DFT results

According to r2SCAN with hybrid band edges, a film of Sn0.7Si0.3O2 on GaN (remark: a learned potential made the glass) has a valence-band offset (GaN minus Sn0.7Si0.3O2) of 1.615 eV.

At the r2SCAN+rVV10 level, Y5Si3(0001) [P63/mcm] on top of Ni2Si(101) [Pnma] shows a work of separation W_sep of 3.09 J/m^2, a closest atomic contact across the interface of 2.42 Å and a contact potential difference Φ(Y5Si3) − Φ(Ni2Si) of -2.60 eV.

At the r2SCAN+rVV10 level, ZrO2(111) [Fm-3m] on top of SrMg2N2(0001) [P-3m1] shows a work of separation W_sep of 1.79 J/m^2, a closest atomic contact across the interface of 1.96 Å and a dipole potential step across the interface of 1.05 eV.

According to r2SCAN+rVV10, Rh(111) on TiO2-ended BaTiO3(001) (cubic perovskite structure) (remark: this method failed a lab check: a work of adhesion's change between two substrates) has a work of separation W_sep of 1.96 J/m^2, a W_adh (upper limit 2 × metal surface energy) of 1.96 J/m^2 and a contact angle θ of 105 °.